DFT (PBEsol) predicts that the (110) surface of Sc4MgMn (F-43m) (no spin) has a γ$_{surf}$ of 1.22 J m⁻². DFT (r2SCAN) predicts that the β-NaFeO2-type magnesium tin nitride (120) surface has a γ$_{surf}$ of 1.75 J m⁻². DFT (r2SCAN) predicts that the (12$\bar{3}$2) surface of rhombohedral Sc$_3$VO$_6$ (scandium vanadium oxide) (No. 148) has a γ$_{surf}$ of 1.55 J m⁻². DFT (r2SCAN) predicts that the orthorhombic Mo-Mn-Fe compound MoMn$_4$Fe$_3$ (011) surface (No. 69) has a γ$_{surf}$ of 2.12 J m⁻².